Computed values

Crystal  Symmetry  System  Method  Result
CaRu2B2  I4/mmm  -  r²SCAN  formation energy from the elements -0.4 eV per atom
barium pyroborate (Ba₂B₂O₅)  P2₁/c  -  r²SCAN  formation energy from the elements -3.0 eV per atom
Hf7SiO16  P1  Mn on Hf's site  r2SCAN, against HSE06's band edges  acceptor level above the VBM 2.58 eV
Y₂C₂Te  C2/c  -  r2SCAN+rVV10  net spin moment 0.0 μB/atom
Mn₃W₂Si  P6₃/mmc  -  r²SCAN  theoretical density 12.23 g/cm3; energy relative to competing phases 48 meV per atom; crystal binding energy relative to isolated atoms 5.19 eV per atom; DOS(E_F) 0.45 per eV per atom
rubidium manganate (Rb₂MnO₄)  Pnma  -  r²SCAN  theoretical density 3.75 g/cm3; energy relative to competing phases -35 meV per atom; crystal binding energy relative to isolated atoms 4.12 eV per atom
TaSmB₄  Pbam  -  r2SCAN+rVV10  shear modulus μ 188 GPa; modulus of elasticity 437 GPa
neodymium tantalate (NdTaO₄)  C2/c  -  r2SCAN+rVV10  theoretical density 8.20 g/cm3; energy relative to competing phases -67 meV per atom